Calculated properties

Crystal & Symmetry & System & Method & Result \\
\hline
dysprosium silver selenide (DyAgSe$_2$) & R$\bar{3}$m, no. 166 & - & DFT (PBEsol) & avg. Fermi velocity v$_F$ 0.601 10⁵ m/s; spin polarization ratio near the Fermi energy -91.66 %; largest atomic spin magnetic moment 4.732 μ_B \\
Pb$_3$P$_2$Se$_6$ & P$\bar{3}$, no. 147 & +1% uniaxial strain along [1-100] & r2SCAN meta-GGA & electron effective mass 0.43 m0 \\
Fe-Ni compound FeNi$_5$ & Cmmm, no. 65 & +4.5% uniaxial strain along [001] & DFT (PBEsol) & total magnetic moment per atom 0.96 Bohr magnetons per atom \\
ScSbIn$_2$O$_6$ & R3, no. 146 & - & DFT (PBEsol) & volume per atom 13.0 Å³ per atom \\